DFT results

HSE12 gives a (1 1 0) slab of tetragonal indium gallium aluminum nitride (InGa2Al2N5) (I4mm, No. 107) (6.4 Å film) (remark: doubtful: it includes the strain energy of another functional's geometry) a specific surface energy of 0.90 J/m^2.

PBEsol gives a (0 1 0)-oriented monoclinic ordered La2Br2.5Cl0.5 surface (C2/m, No. 12) (6.0 Å film) an electron work function of 2.78 eV.